First-principles data

Crystal & Space group & Theory & Ga root mean square displacement (1D RMSD) at 298 K [angstrom] & Al root mean square displacement (1D RMSD) at 298 K [angstrom] & Te root mean square displacement (1D RMSD) at 298 K [angstrom] \\
\hline
GaAlTe2 & P-6m2 & r2SCAN+rVV10 & 0.127 & 0.130 & 0.125 \\